Calculated properties

crystal & space group & case & functional & remark & result \\
\hline
Hf$_3$C$_2$N (100) & No. 12 & thickness t = 6.8 Å & PBEsol & - & surface formation energy 1.80 J m-2 \\
K2NiF4-type Sr$_2$MnO$_4$ & - & neutral vacancy on the O sublattice (next to 1 Mn), 28 atoms per supercell & PBEsol & doubtful: the moment doesn't fit the electron count, so bands are partly filled on this k-mesh & computed max. energy gap near E$_F$ 0.354 eV; computed occupied-unoccupied gap 0.000 eV \\